Calculated properties

At the r2SCAN+U level, RbMnVO4 in P63 shows a NN V–O separation of 1.69 angstrom, a NN Mn–O separation of 2.00 angstrom and a NN Rb–O separation of 2.86 angstrom.
According to r²SCAN, orthorhombic CoNbGe in Pnma has a ρλ product along the least favorable axis of 56.7 ×10⁻¹⁶ Ω m².